Simulation summary

With r²SCAN, we obtain for an O atom (bonded to 2 In and 1 Ga; 3.02 Å from the defect) at an O vacancy (charge +2; the missing O was bonded to 4 In; nearest metals In at 2.3 Å, In at 2.4 Å, In at 2.6 Å, In at 2.7 Å and Ga at 3.3 Å) in amorphous indium gallium zinc oxide with an atomic ratio of In:Ga:Zn = 3:2:1 (remark: not checked against measurements; a learned potential made the glass; the structure isn't a minimum in HSE06; without the cell's charged background, about 0.2 eV higher per unit of positive charge; with the core hole its sign may differ) an initial-state O 1s core-level binding energy shift relative to the O average in the defect-free film of -0.01 eV and an initial-state ΔBE(O 1s) vs. the same atom without the defect of 0.24 eV.
Calculations on the recoil ejection of HfBr from the surface of initially clean amorphous HfO2 in which O is replaced by 2 Br, 0.8 per square nanometre (kick along the outward normal to the group HfBr as a whole with ligands that it shared with its neighbours, which has 5 Hf-O and 1 Br-Hf bonds to the surface and whose Hf lies 1.65 Å below the highest atom, 1.19 nm² cell at 0 K) with r2SCAN+rVV10 on r2SCAN geometries (remark: not checked against measurements; a learned potential made the glass) yield a ΔE for removal of neutral HfBr to infinity (all atoms frozen) of 20.91 eV.
With PW6B95-D3(BJ)//ωB97X-D3(BJ), we obtain for the gas-phase protolysis Pt(CH3)(OH)(CO)2 + H2O → Pt(OH)2(CO)2 + CH4 (remark: the same calculation in ωB97M-V missed its lab check on transition metals' reaction enthalpies) a H(products) − H(reactants) at 298 K of 0.8 kJ mol⁻¹.
With r2SCAN with semicore states, we obtain for an O atom (bonded to 3 In at 2.07 to 2.16 Å) in amorphous indium gallium zinc oxide with an atomic ratio of In:Ga:Zn = 3:1:1 (defect-free, quenched sample 8) (remark: such values missed their lab check; a learned potential made the glass) a C_Q (e²qQ/h) of ¹⁷O of 3.71 MHz.
With PBEsol, we obtain for V solute substituting for Ta at the edge dislocation with Burgers vector 1/2⟨111⟩ in Ta (Im-3m) (Burgers vector 1/2⟨111⟩, line along ⟨112⟩, glide plane (110), one defect per 8.0 Å of line) a distance between V and its closest neighboring atom in the bulk of 2.79 Å and a q_Löwdin(V), bulk of 0.36 e.
With r2SCAN+rVV10, we obtain for a surface O atom (bonded to Ge, and to Si of the adsorbate; 0.1 Å above the adsorbate-free surface's top heavy atom) beside the adsorbed product of the step O-H* + SiH(NMe2)3 → O-SiH(NMe2)2* + HNMe2 on Ge(100)-2×1 surface saturated with H–Ge–Ge–OH dimers, all oriented the same way within a row (coverage 0.78 per nm²) (remark: the product may have lower forms) a r(O-Ge) of 1.80 Å and a d(O–Si_ads) of 1.63 Å.
Calculations on a substitutional chlorine impurity (Cl_O) in amorphous In2O3 (mean over sites) with r²SCAN (remark: a learned potential made the glass; not checked against measurements; the sites that gave a value needn't be typical; some of the neutral vacancies are shallow in r2SCAN, and may ionise in a larger cell) yield a Fermi level, counted upwards from the conduction band minimum, at which the ion takes two electrons and parts into a neutral O vacancy and a distant ion (charge +1) of 0.73 eV.
Calculations on the reaction Sc(Me-amd)Cp2* → Sc(CH3NC(CH3)NCH2)Cp2* + H* on Al/Sc-terminated Al3Sc(111) precovered with 2.5 CH3CH(CH2)CH3 per nm² (2.03 nm² cell, Me-amd: N,N'-dimethylacetamidinate) with RPBE//rev-vdW-DF2 (remark: any barrier to entering the layer is left out) yield a saddle-point energy with respect to the gaseous reactant of 2.17 eV.
With harmonic transition-state theory on optB88-vdW//rev-vdW-DF2, we obtain for the dissociation of adsorbed AlH(CH3)2Cl into adsorbed AlH(CH3)2 and Cl on the Al/Ru-terminated RuAl(110) surface (remark: the same calculation in rev-vdW-DF2 missed its lab check on barriers; the saddle is mainly another motion than the bond's breaking; further bonds break past the saddle) a log10 of the rate constant of the forward reaction in s⁻¹ at 200 °C of 13.0, a log10 of the rate constant of the forward reaction in s⁻¹ at 300 °C of 13.1, a log10 of the rate constant of the forward reaction in s⁻¹ at 400 °C of 13.1 and a common logarithm of the rate constant of the back reaction in s⁻¹ per site, at 300 °C and unit coverages of 8.6.
With RPBE on r2SCAN geometries, we obtain for silver diffusing by the vacancy mechanism in Nb4N3 (I4/mmm) (on Nb's site, paired with a vacancy of Nb, rich limits set by the pure elements or spontaneous vacancies, ignoring other compounds) (remark: the same calculation in r2SCAN missed its lab check; diffusion in real samples may be far faster) an activation energy of diffusion with equilibrium vacancies, Nb-rich of 4.42 eV and an activation energy of diffusion with equilibrium vacancies, N-rich of 3.04 eV.
With LAK with a full core hole on r2SCAN geometries, we obtain for an O atom (neighbours Ga at 1.91 Å (which has 4 O), Zn at 2.02 Å (4 O), Zn at 2.07 Å (4 O), In at 2.21 Å (6 O)) in amorphous indium gallium zinc oxide with an atomic ratio of In:Ga:Zn = 2:1:3 (defect-free, quenched sample 3, 1 eV broadening, energy scale calibrated to ZnO's measured peak) (remark: not checked against measurements; a learned potential made the glass) a X-ray absorption cross-section σ at O K-edge peak 1 of 2 of 1.24 Mb and an absolute height of the 2nd of 2 peaks in the oxygen K-edge absorption spectrum of 0.96 Mb.
With DD-r2SCAN, we obtain for a scandium–vacancy defect pair (ScHf–VO) in ordered Hf0.5Zr0.5O2 (Pc) (on the O site with 2 Hf + 2 Zr neighbours at a mean 2.19 Å, net spin 0 μB at charge -1 and 1 μB at charge -2) (remark: the pair isn't bound at some charges; from an extrapolated curve; such values missed their lab check) an E_rel (q = -2, from the q = -1 geometry) of 0.74 eV and a Huang–Rhys factor S for relaxation in charge state -2 from the geometry of charge state -1 of 18.
Calculations on an O atom (bonded to 3 In and 1 Ga; 3.46 Å from the defect) at interstitial H (charge -1; as H on metal; nearest metals In at 1.9 Å, In at 1.9 Å, In at 2.4 Å, In at 3.1 Å and In at 3.2 Å) in amorphous In-Ga mixed oxide with a molar In-to-Ga ratio of 3:1 with r²SCAN (remark: not checked against measurements; a learned potential made the glass; usually not the lowest form at this charge; without the cell's charged background, about 0.2 eV higher per unit of positive charge; with the core hole its sign may differ) yield an initial-state O 1s core-level binding energy shift relative to the O average in the defect-free film of 0.24 eV and an initial-state ΔBE(O 1s) vs. the same atom without the defect of -0.12 eV.
Calculations on the aqueous cleavage of the Si-O bond of Si(OH)2-O in the ring Si(OH)2O(Si(OH)2O) (a cluster model of strained SiO2) by water (helped by H3PO4) (3 further explicit waters, etchant at 1 mol/L, associative path) with PBE0-D3(BJ)/SMD//B3LYP-D4 (remark: this method missed its lab check) yield a relative Gibbs energy of TS2 (hydrogen transfer, 25 °C, separated reactants as zero) of 10.4 kJ mol⁻¹ and a Gibbs free energy of the second intermediate (adduct) relative to the separated reactants at 25 °C of 13.0 kJ mol⁻¹.
Calculations on a bilayer of PtSSe (S-Pt-Se from the bottom) sliding from AbC AbC to AbC BcA stacking (sites lettered from the bottom, anions in capitals) with r2SCAN+rVV10 (remark: not checked against measurements) yield a sliding barrier out of AbC BcA stacking of 12.84 meV per unit cell and a maximum restoring shear stress for interlayer sliding away from AbC AbC stacking of 712 MPa.
Calculations on the reaction Rh(Cp)* + O* → Rh* + cyclo[CH(O)CHCHCHCH]* on Rh(211) with harmonic transition-state theory on r2SCAN+rVV10//rev-vdW-DF2 (remark: the same calculation in rev-vdW-DF2 missed its lab check on barriers; an adsorbate's ring lies on the surface, and has nearly left its metal; the saddle is only one stage's, and another may be higher; a much lower path may exist; DFT didn't follow the whole path; the slab's lower magnetic state isn't used) yield a log10 of the forward rate constant in s⁻¹ at 200 °C, per site at unit coverages of -12.0, a log10 of the forward rate constant in s⁻¹ at 300 °C, per site at unit coverages of -7.6 and a log10 of the forward rate constant in s⁻¹ at 400 °C, per site at unit coverages of -4.5.
Calculations on Sn on La's site in hexagonal La2O3 (P-3m1) (net spin 0 μB at charge +1 and 1 μB at charge 0, in a metastable form at charge +1) with HSE06 (remark: one charge is never the lowest (negative U); such energies were too low in their lab check) yield a vertical emission energy for radiative electron capture at charge state +1 of 0.93 eV and an optical ionization energy (vertical) for electron detrapping from charge 0 of 3.71 eV.
With RPBE//rev-vdW-DF2, we obtain for the TiI3–I bond-breaking step TiI4* → TiI3* + I* on Al-terminated Al3Ti(110) with 5.7 C2H5 nm⁻² preadsorbed (1.4 nm² cell) (remark: the saddle has no imaginary mode on a rigid slab; the program warned about an electronic state; the layer rearranges into a higher form than its reference, and a lower one may exist; it binds differently on the clean surface) a transition-state destabilisation relative to the clean surface, both energies referenced to the gas (positive = less stable) of 3.26 eV.
With r2SCAN on PBEsol geometries, we obtain for a random distribution of W on the Al sublattice of CuAl2 (I4/mcm) (11.9 per 100 lattice sites, or 18% of the Al sites) (remark: a cell changed shape, which a film might not allow) an approximate Cu share of the projected DOS at the Fermi level of 34 %, an approximate Al share of the projected DOS at the Fermi level of 17 % and an approximate W share of the projected DOS at the Fermi level of 49 %.
Calculations on NiCp(NO) adsorbed on Ni-terminated δ-Ni2Si(100) (axes b < a < c) precovered with 22.9 Ni per nm² (1.05 nm² cell) with RPBE//rev-vdW-DF2 (remark: the same calculation in rev-vdW-DF2 missed its lab check on clean surfaces) yield an adsorption energy (negative values indicate binding) of -1.83 eV.
Calculations on the reaction Zr(OCH3)3* + F* → Zr vacancy + ZrF(OCH3)3(g) at a top Zr atom (originally bonded to 6 F) on amorphous ZrF4 (1.39 nm² cell) with r2SCAN+rVV10 (remark: not checked against measurements; a state may be metastable; one site of one small amorphous model) yield an energy to desorb the etch product of 3.79 eV.
With LAK on r2SCAN geometries, we obtain for an O atom (bonded to 2 In and 1 Ga; 3.09 Å from the defect) at interstitial H (charge -1; as a hydroxyl; nearest metals Ga at 2.4 Å, In at 2.8 Å, Ga at 2.9 Å, Ga at 3.1 Å and Ga at 3.4 Å) in amorphous In-Ga mixed oxide with a molar In-to-Ga ratio of 1:2 (remark: such values missed their lab check; a learned potential made the glass; metals trap two of the electrons, and in HSE06 such forms are almost never as stable as charge +1) a C_Q (e²qQ/h) of ¹⁷O of 5.77 MHz.
With DD-r2SCAN, we obtain for an aluminum-on-arsenic antisite defect (AlAs) in zinc-blende AlAs (net spin 1 μB at charge -1 and 0 μB at charge -2) (remark: the carrier changes its orbital on the way; from an extrapolated curve; such barriers missed their lab check, and real ones can be far lower) a classical h⁺ capture barrier (CCD curve crossing, q_initial = -2) of 1.71 eV.
With PBEsol on rescaled r2SCAN geometries, we obtain for a freestanding 0.87-nm-thick (111)-oriented thin film of TiSi2 (Fddd) (with a the shortest axis and c the longest, 14 atomic layers, both faces Si-terminated and cut 0.28 Å above the next Si layer, with 4.4 Cl atoms/nm² adsorbed in an ordered layer on the top face, 300 K, current along [1-10]) (remark: not checked against measurements) a width-normalized ballistic conductance at ΔEF = -0.2 eV of 5.48 G₀/nm, a width-normalized ballistic conductance at ΔEF = -0.1 eV of 3.91 G₀/nm, a width-normalized ballistic conductance at ΔEF = +0.1 eV of 4.53 G₀/nm and a width-normalized ballistic conductance at ΔEF = +0.2 eV of 4.08 G₀/nm.
Calculations on a surface Ga atom (bonded to 3 O, and to Cl of the adsorbate; 0.2 Å below the adsorbate-free surface's top heavy atom) beside intact adsorbed SiMe3Cl on clean (010) surface of β-Ga2O3 (coverage 0.73 per nm²) with r2SCAN on r2SCAN+rVV10 geometries (remark: the surface is metastable, as it has a lower form; at best metastable, as a reacted form is lower) yield an atoms-in-molecules (AIM) charge on Ga in the ground state of 1.82 e and a Bader atomic charge q(Ga) in the core-hole final state, hole charge counted of 2.18 e.
With RPBE on rescaled r2SCAN geometries, we obtain for a free-standing 0.62 nm thick (110) film of CoSi (P213) (12 atomic layers, both faces Si-terminated and cut 0.58 Å above the next Co/Si layer, with 3.7 O atoms/nm² adsorbed in an ordered layer on the top face) (remark: not checked against measurements) a [E(slab + n O) − E(slab) − (n/2) E(O2)]/n without ZPE of -2.80 eV.
With LAK on r2SCAN geometries, we obtain for bulk AlAs (F-43m) in which 1.56% of the aluminum sites are occupied by cadmium (impurity density 3.4×10²⁰ cm⁻³) (periodic array of neutral dopants, at the undoped r2SCAN lattice, no spin-orbit coupling) (remark: not checked against measurements; its carriers are neither clearly free nor bound; the valence band edge is ill-defined) a calculated mean energy of the in-gap dopant band (VBM = 0) of 0.05 eV, a calculated lower edge of the impurity band (IB) in the bandgap relative to EV of 0.02 eV, a calculated top of the impurity band in the band gap, measured from the valence band maximum of 0.13 eV, an electron occupancy of the impurity band in the bandgap of 67 %, a percentage cadmium character of the dopant-induced band in the gap of 8 % and a weight of the in-gap impurity band on the neighbors of Cd of 30 %.
With TASK on r2SCAN geometries, we obtain for hexagonal ZnO (P63mc) in which Be substitutes for 1.39% of the Zn (dopant concentration 5.9×10²⁰ cm⁻³) (periodic array of neutral dopants, at the undoped r2SCAN lattice, no spin-orbit coupling) (remark: not checked against measurements) a zone-folding-corrected conduction-band group velocity relative to the undoped band's, at the Fermi level that one electron per dopant would give of 0.99, a spectral weight of the unfolded conduction band at the hypothetical EF for n = N_dopant of 99 %, a fraction of conduction-band weight on beryllium at the level one electron per dopant would fill to of 0.2 % and a projected weight of the undoped conduction band on the atom to be replaced, at the level one electron per dopant would reach of 0.7 %.
Calculations on the reaction IrCp(CO)2* → IrCp(CO)* + CO* on Ir(111) precovered with 5.6 NH per nm² (1.61 nm² cell) with harmonic transition-state theory on RPBE//rev-vdW-DF2 (remark: the layer has a lower arrangement that the search missed; counts from the reactant's rearranged layer; the top may be too high, as its layer is in a higher form than the reactant's; the search may have missed a lower arrangement of the layer; may be too fast, as any rise to the separated fragments isn't counted) yield a log10 of the probability of reaction per impinging gas molecule at 300 °C, provided the layer does not block it of -8.8.
Calculations on one Cl atom on free-standing graphene with a single C vacancy whose 3 rim atoms are replaced by N with rev-vdW-DF2 on r2SCAN+rVV10 geometries (remark: r2SCAN+rVV10 missed the one such barrier measured; bonds of the sheet break open; partly strain, at r2SCAN+rVV10's lattice constant) yield an energy at the permeation saddle point (free-atom limit taken as zero) of 3.86 eV, a transition-state energy for passing through the sheet, relative to ½ Cl2 of 5.28 eV and an energy relative to an adatom on the pristine sheet, at the transition state for passing through of 4.92 eV.
Calculations on [Co(C3H4N2)2(H2O)4]3+ in water (octahedral, singlet, ligand bound by 2 ring N, protonated at ring N ×2; ligand, in any protonation state: imidazole) with B3LYP-D4/C-PCM with no outer waters yield a max. harmonic vib. freq. of 3771 cm-1.
With r2SCAN-D4//ωB97X-D3(BJ), we obtain for the gas-phase formation of Nb(NH2NH)(CH3)2Cl2 and CH4 from Nb(CH3)3Cl2 and N2H4 by protonolysis (remark: the same calculation in ωB97M-V missed its lab check on activation energies) an enthalpic barrier at 298 K from infinitely separated reactants along the singlet reaction path of -1.0 kJ mol⁻¹.